Calculated properties

We ran AM05 on In4GaAs2Sb3 [I-4m2] (remark: doubtful: it includes the strain energy of another functional's geometry) and found that its formation energy is -0.1 eV/atom.
We ran DFT-HSE06 on Hf2MoRu [P4/mmm] (remark: doubtful: it includes the strain energy of another functional's geometry) and found that its formation energy is -0.4 eV/atom.
We ran DFT (LDA) on Co2Ni7 [P-31m] (remark: doubtful: it includes the strain energy of another functional's geometry) and found that its formation energy is 0.0 eV/atom.
When BaIr2In5 [Immm] is calculated with DFT (LDA) (remark: doubtful: it includes the strain energy of another functional's geometry), the formation energy is -0.3 eV/atom.